{"compound": "YMoN2", "space_group": "Pnma", "method": "r2SCAN meta-GGA", "remark": "without scattering by electrons; metallic, and in good metals electrons carry most of the heat; the lattice part leaves out scattering by electrons, so may be too high", "r2SCAN phonon thermal conductivity in the a direction at room temperature from Boltzmann transport theory [W/(m K)]": 21.26, "κL along b at room temperature (r2SCAN, phonon BTE) [W/(m K)]": 32.93, "c-axis lattice thermal conductivity at room temperature from the Boltzmann transport equation with r2SCAN [W/(m K)]": 18.65, "isotopically pure average lattice thermal conductivity at room temperature (r2SCAN, BTE) [W/(m K)]": 25.70, "κL along the highest-κ direction at room temperature (r2SCAN, BTE) [W/(m K)]": 32.93}
{"compound": "Rb2Cd3SnP4 (20-1)", "space_group": "#8", "method": "r2SCAN meta-GGA", "surface energy γ [J/m2]": 0.35}
{"compound": "V2WCr3", "space_group": "#65", "method": "r2SCAN meta-GGA", "site magnetic moment (max.) [Bohr magnetons]": 1.88, "saturation magnetization [T]": 0.00, "absolute DOS spin polarization at EF [%]": 0.00, "min(E_non-FM) − EFM [meV per magnetic atom]": -26}
{"compound": "ScPdAl", "space_group": "#189", "method": "r2SCAN meta-GGA", "elastic shear modulus [GPa]": 36, "Young modulus [GPa]": 99}
{"compound": "Fe5Co4", "space_group": "#139", "method": "r2SCAN meta-GGA", "⟨ε2^inter⟩ (λ = 800–2500 nm)": 20.2, "volume-normalized absorption cross-section of a small spherical particle in water, averaged over λ = 700–1350 nm [μm² per μm³]": 6.1, "volume-normalized absorption cross-section of a small spherical particle in water, averaged over λ = 400–700 nm [μm² per μm³]": 14.5}
{"compound": "Sc5Zr5Ga6", "space_group": "#38", "method": "r2SCAN meta-GGA", "ρ [g cm⁻³]": 5.58, "energy above the convex hull of competing phases [meV/atom]": 16, "cohesive energy per atom [eV per atom]": 4.68, "DOS at EF [per eV per atom]": 0.73}
{"compound": "MgNb2N3", "space_group": "P63/mcm", "system": "(11-22) surface", "method": "r2SCAN meta-GGA", "work function φ [eV]": 3.89}
{"compound": "ZnWO4", "space_group": "P2/c", "method": "derived from AMSET without the carriers' screening of phonons (r²SCAN's bands fitted to HSE06's, with spin-orbit coupling), and from the phonons' Boltzmann equation (r²SCAN+U)", "ZT_max (n-type, T = 900 K, κph scaled from 300 K)": 0.095}
{"compound": "Sr2Cd6In", "space_group": "#164", "method": "r2SCAN meta-GGA", "formation energy [eV per atom]": -0.31}
{"compound": "Ca3PbSe4", "space_group": "#166", "method": "r2SCAN meta-GGA", "bulk elastic modulus [GPa]": 52}
{"compound": "CoSn2", "space_group": "#140", "method": "r²SCAN+rVV10", "formation energy [eV per atom]": 0.06}
{"compound": "Zr5Ga2C3", "space_group": "#166", "method": "r2SCAN meta-GGA", "theoretical band gap Eg [eV]": 0.00}
{"compound": "MgMnF6", "space_group": "#148", "method": "a learned potential, harmonic, on a structure that the potential relaxed and DFT didn't", "lowest zone-center optical phonon frequency (MLIP, imaginary shown as negative) [cm^-1]": 126, "ML-potential frequency of the top Gamma-point phonon excluding the LO shift [cm^-1]": 666, "phonon ω_min over cell-doubling q (ML potential, < 0 if imaginary) [cm^-1]": 87, "most negative phonon frequency (MLIP, 0 if no imaginary modes) [cm^-1]": 0, "MLIP maximum phonon frequency [cm^-1]": 759, "first moment of the normalised phonon DOS from a machine-learned potential [cm^-1]": 344}
{"compound": "Tl2SeBr4Cl2 (213)", "space_group": "#139", "method": "r2SCAN meta-GGA", "remark": "perhaps lowered by a distortion", "surface energy γ [J/m2]": 0.08}
{"compound": "ordered CuIn0.5Ga0.5Te2", "space_group": "#82", "method": "Boltzmann equation in r²SCAN", "wave-like tunneling fraction of the lattice thermal conductivity at room temperature from the Boltzmann transport equation with r2SCAN [%]": 1.00, "r2SCAN Boltzmann-transport lattice thermal conductivity anisotropy (highest/lowest direction) at room temperature": 1.03, "lowest principal lattice thermal conductivity at room temperature from the phonon Boltzmann equation with r2SCAN force constants [W/(m K)]": 7.64, "mean fractional phonon linewidth ⟨Γ/ω⟩ at room temperature from r²SCAN [%]": 1.2, "average κL (r2SCAN, 300 K) [W/(m K)]": 7.82}
{"compound": "ScGaO3", "space_group": "#12", "system": "gap: HSE06, wavelength: 589, thickness: 500", "method": "an independent-particle absorption spectrum (r²SCAN, shifted to HSE06's gap)", "theoretical energy of the absorption threshold above the fundamental gap [eV]": 0.06, "refractive index n (λ = 589 nm)": 1.92, "Δn at 589 nm": 0.069}
{"compound": "Ti2Ta2C3", "space_group": "#12", "method": "r2SCAN meta-GGA", "formation energy [eV per atom]": -0.87}
{"compound": "BaTe3O7 (11-2)", "space_group": "#14", "method": "r2SCAN meta-GGA", "surface energy γ [J/m2]": 0.43}
{"compound": "ordered CuGaTe1.5Se0.5", "space_group": "#5", "method": "r2SCAN meta-GGA", "ρ [g cm⁻³]": 5.84, "energy above the convex hull of competing phases [meV/atom]": 12, "cohesive energy per atom [eV per atom]": 3.24}
{"compound": "NaZn4As3", "space_group": "#166", "method": "r²SCAN+rVV10", "formation energy [eV per atom]": -0.34}
{"compound": "chalcopyrite LiAlTe2", "method": "derived from AMSET without the carriers' screening of phonons (r²SCAN's bands fitted to HSE06's, with spin-orbit coupling), and from the phonons' Boltzmann equation (r²SCAN)", "ZT_max (n-type, T = 600 K, κph scaled from 300 K)": 0.239}
{"compound": "AlSiCN", "space_group": "#156", "method": "Boltzmann equation in r²SCAN", "wave-like tunneling fraction of the lattice thermal conductivity at room temperature from the Boltzmann transport equation with r2SCAN [%]": 0.02, "r2SCAN Boltzmann-transport lattice thermal conductivity anisotropy (highest/lowest direction) at room temperature": 1.44, "lowest principal lattice thermal conductivity at room temperature from the phonon Boltzmann equation with r2SCAN force constants [W/(m K)]": 231.84, "mean relative phonon linewidth at room temperature (BTE, r2SCAN) [%]": 0.19, "Tr(κL)/3 at room temperature from DFT (r2SCAN) and the Boltzmann transport equation [W/(m K)]": 300.16}
{"compound": "ZrP2Se6", "space_group": "R3", "method": "r²SCAN+rVV10", "formation energy [eV per atom]": -0.59}
{"compound": "ScZrN2 (001)", "space_group": "#123", "method": "r2SCAN meta-GGA", "surface energy γ [J/m2]": 1.56}